{"compound": "MoSe2(0001) (P6_3/mmc)/SrTe(100) (Fm-3m) heterostructure", "method": "r²SCAN+rVV10 with HSE06 band edges", "valence-band offset (MoSe2 minus SrTe) [eV]": -0.559, "conduction-band offset (MoSe2 minus SrTe) [eV]": -1.35}
{"compound": "Cu3Ge(001) (Pmmn)/Cu(100) (Fm-3m) junction, fit 2", "method": "r²SCAN+rVV10", "ideal work of separation [J/m2]": 2.90, "minimum interfacial distance [Å]": 2.41, "Φ(Cu3Ge) − Φ(Cu) [eV]": 0.0901}